[DFT (PBEsol)] Sc5Sb3S [P-31m], nitrogen-for-sulfur substitution (N_S), 1 in every 6 substituted: ΔE_sub = 0.61 eV
[WC] Co2Ga3 [P-3m1], neutral gallium interstitial (Ga_i), Ga-rich environment, 30 atoms per supercell (remark: doubtful: it includes the strain energy of another functional's geometry): energy of formation = 0.20 eV
[rVV10] antimony phosphide [P-1], neutral oxygen interstitial defect (O_i), 36-atom simulation cell: DOS within ~0.4 eV of E_F = 0.172 states/eV per atom
[r²SCAN+D3(BJ)-ATM] In2SnS [I-42d]: formation energy per atom = -0.32 eV per atom
[PBE0] Mg2Zn4Se4TeS [Cm]: calculated band gap E_g = 3.21 eV
[rVV10] Te2As2Se [R-3m] (remark: doubtful: the gap is so narrow that the bands may be inverted): conduction-band effective mass = 0.07 m_0
[PET-MAD-S 1.6 (machine-learned potential)] Sr3Mg4La [P4/mmm]: cell volume per atom = 35.6 Å³ per atom
[PBEsol+DMFT] Zr5TiIr2 [P-4m2]: calculated band gap E_g = 0.00 eV
[rSCAN] Ti3NbGe5Si3 [P2], neutral vacant titanium site (Va_Ti) (next to 5 Ge, 2 Nb, 5 Si and 2 Ti), 36 atoms per supercell, pure elements as reference (remark: doubtful: it includes the strain energy of another functional's geometry): energy of formation = 3.76 eV
[DFT (r2SCAN)] YCoSi [P4/nmm], titanium-for-yttrium substitution (Ti_Y), 1 in every 8 substituted: length of lattice vector a = 3.850 Å, unit cell dimension c = 6.873 Å, ⟨d⟩ from the doped site to its 8 NNs = 2.636 Å, per-atom volume change ΔV/V_0 = -3.137 %
[DFT (r2SCAN)] tantalum dioxide [I41/a], (110) facet, film thickness 3.4 Å: work function = 5.37 eV
[DFT (LDA)] SrCaY4O8 [F-43m]: cell volume per atom = 15.5 Å³ per atom
[DFT (r2SCAN)] Pt3Cu2In [C2/m]: length of lattice vector a = 4.070 Å, lattice parameter b = 12.16 Å, unit cell dimension c = 7.138 Å
[PBEsol+DMFT] A15 V3Ir: largest screened d-shell local moment in the paramagnetic phase = 0.169 Bohr magnetons, largest instantaneous d-electron local moment = 1.851 Bohr magnetons
[OFR2] V4Co3Os [Im-3m] (remark: doubtful: it includes the strain energy of another functional's geometry): VCo–VOs mixing energy (Pm-3m endmembers as reference) = -21.60 meV atom⁻¹
[HISS] Ti5In2Sn [I4/mmm], (100) facet, film thickness 6.2 Å: calculated band gap E_g = 0.00 eV